First-principles data

According to transition-state theory on RPBE with r2SCAN+rVV10's prefactor, one adsorbed B atom on an Ta(100) substrate (remark: the same calculation in r2SCAN+rVV10 missed its lab check on barriers) has a site-to-site jump frequency per path along the easiest direction at 25 °C of 1.7e-21 s⁻¹, a site-to-site jump frequency per path along the easiest direction at 100 °C of 1.1e-14 s⁻¹, a site-to-site jump frequency per path along the easiest direction at 250 °C of 6.3e-07 s⁻¹ and a site-to-site jump frequency per path along the easiest direction at 400 °C of 0.013 s⁻¹. According to transition-state theory on r2SCAN+rVV10 with PBEsol's prefactor, an individual W adatom on Ru(0001) in the presence of 0.25 ML of coadsorbed N (remark: not checked against measurements; the slab's magnetism may be an artefact; the added element's arrangement is assumed) has a site-to-site jump frequency per path along the easiest direction at 25 °C of 0.059 s⁻¹, a site-to-site jump frequency per path along the easiest direction at 100 °C of 33 s⁻¹, a site-to-site jump frequency per path along the easiest direction at 250 °C of 45000 s⁻¹ and a site-to-site jump frequency per path along the easiest direction at 400 °C of 2.5e+06 s⁻¹.